Relaxed structures from a DFT study of a free-standing (110) film of 6 cation layers cut from tetragonal (P42/nmc) HfO2; indexed on a 3.6 × 3.6 × 5.2 Å cell, with 3 H2O taken up on each face per 26 Å² cell

They can include metastable forms, forms that only their symmetry keeps from distorting, and reference structures, such as a clean host or a free molecule. Many lattices were held, and may come from another functional. Learned potentials proposed many of the starting structures, and made any amorphous part.

A film (12 H, 12 Hf and 30 O atoms), relaxed in r2SCAN+rVV10:
54
Lattice="5.0421 0 0 0 5.1571 0 0 0 34.5" pbc="T T F"
H 2.452 0.383 6.997
O 3.282 0.214 7.449
H 3.313 0.871 8.18
H 1.347 3.64 8.851
H 3.833 4.18 8.856
H 0.147 0.173 9.7
H 2.658 2.324 9.672
O 0.849 0.855 9.844
O 3.363 1.635 9.802
O 1.541 3.435 9.77
O 4.058 4.207 9.801
Hf 4.977 2.504 10.936
Hf 2.454 5.14 10.96
O 3.836 1.017 12.191
O 1.313 1.476 12.207
O 3.63 3.601 12.161
O 1.106 4.04 12.151
Hf 2.501 2.537 13.472
Hf 5.019 5.109 13.466
O 1.205 0.992 14.747
O 3.729 1.49 14.738
O 1.246 3.576 14.718
O 3.77 4.068 14.722
Hf 5.021 2.53 15.984
Hf 2.5 5.111 15.984
O 3.753 3.568 17.24
O 1.231 4.074 17.236
O 3.753 0.989 17.253
O 1.231 1.496 17.258
Hf 2.5 2.535 18.509
Hf 5.023 5.11 18.51
O 1.206 3.573 19.748
O 1.248 0.999 19.777
O 3.772 1.491 19.77
O 3.73 4.07 19.755
Hf 5.02 2.532 21.028
Hf 2.503 5.117 21.022
O 3.633 1.026 22.33
O 1.109 1.464 22.344
O 3.84 3.599 22.304
O 1.317 4.057 22.287
Hf 2.457 2.566 23.534
Hf 4.981 5.086 23.557
O 1.545 0.861 24.725
O 4.062 1.633 24.69
O 0.853 3.438 24.651
O 3.367 4.218 24.691
H 0.151 2.755 24.793
H 2.662 4.907 24.822
H 1.35 1.065 25.645
H 3.839 1.608 25.636
H 3.325 3.457 26.312
O 3.301 2.8 27.044
H 2.474 2.968 27.503
